* OH-terminated amorphous SiO2 (4.1 OH nm⁻²), reaction O-H* + HfCl4 → O-HfCl3* + HCl at a full inhibitor layer of butyl(dimethylamino)dimethylsilane (bound by SiMe2(nBu)(NMe2) + H* → SiC6H15* + C2H7N; 2.1 per nm²), lateral cell area: 1.45 nm²: HSE06-D3(BJ)//r2SCAN+rVV10 (remark: not checked against measurements; one patch of a glass that a learned potential made; the separated products may be too high; the slab has a lower form) reaction energy (from the separated reactants to the separated products) -0.08 eV
* hydroxylated rutile SnO2(110), with 4.7 terminal OH and 4.7 bridging OH per nm², reaction O-H* + O-InMe2* → (O)2InMe* + CH4 (later ligand exchange; following O-H* + InMe3 → O-InMe2* + CH4; the grafted In is bonded to one O and one OH of the surface), 1.29 nm² cell: RPBE//r2SCAN+rVV10 (remark: not checked against measurements; sensitive to the slab's thickness) reaction energy (to the separated products) -0.69 eV, reaction energy (to the adsorbed products, before desorption) -0.60 eV, desorption energy of the gaseous product -0.09 eV
* the reaction Ta(NH2)Br3* → TaBr3* + NH2* on N-terminated ε-TaN(10-11): optB88-vdW//rev-vdW-DF2 (remark: this method puts whole depositions too far uphill) reaction energy (each species adsorbed separately) -0.50 eV
* loss of one H atom from adsorbed BH3 to the Rh(111) surface, leaving BH2* and H*, at a boron precoverage of 23.8 atoms per nm², simulation cell of 1.01 nm² in the surface plane: rev-vdW-DF2 (remark: not checked against measurements; the surface itself rearranges; the layer rearranges into a lower form than its reference; an adsorbed state may be short-lived; the layer has a lower arrangement that the search missed) reaction energy (each species adsorbed separately) 0.02 eV
* SiCl2OCH3* → SiClOCH3* + Cl* on the Si-terminated TaSi2(10-12) surface: optB88-vdW//rev-vdW-DF2 (remark: not checked against measurements) reaction energy (each species adsorbed separately) 0.15 eV
* *CHCHCHCHC(C)O + *O → *CCHCHCHC(C)O + *OH on Ir(211): rev-vdW-DF2 (remark: not checked against measurements) reaction energy (each species adsorbed separately) 0.13 eV
* the reaction CH2CCHCCH* → CH2CCH* + CHC* on Mo(111): RPBE//rev-vdW-DF2 (remark: not checked against measurements) reaction energy (each species adsorbed separately) -0.86 eV
* HCO* → CO* + H* on the Si-terminated tetragonal MoSi2(112) surface: r2SCAN+rVV10//rev-vdW-DF2 (remark: not checked against measurements) reaction energy (each species adsorbed separately) 0.29 eV
* clean TiN (100) facet, reaction aniline → NHPh* + H* (by N-H scission, with the H going to the surface's N), lateral cell area: 1.16 nm²: rev-vdW-DF2//r2SCAN+rVV10 (remark: not checked against measurements) reaction energy (from the separated reactants to the adsorbed products) -0.42 eV
* Ru(CH2CHCH2)(CH2CCH2)* → Ru(CH2CHCH2)* + CH2CCH2* on Ru(0001): optB88-vdW//rev-vdW-DF2 (remark: this method puts whole depositions too far uphill) reaction energy (each species adsorbed separately) 0.03 eV
* bare W(110) surface, reaction HfCl4 → HfCl3* + Cl* at a full inhibitor layer of diethyl disulfide (bound by Et2S2 → 2 C2H5S*; 2.7 per nm²), less one molecule per cell,, lateral cell area: 1.48 nm²: r2SCAN+rVV10 (remark: not checked against measurements; the inhibitors move aside, over an unknown barrier) reaction energy (from the separated reactants to the adsorbed products) -2.51 eV
* H-transfer step from adsorbed CH3O to the Ni(111) surface, CH3O* → HCHO* + H*: optB88-vdW//rev-vdW-DF2 (remark: not checked against measurements) reaction energy (each species adsorbed separately) 0.31 eV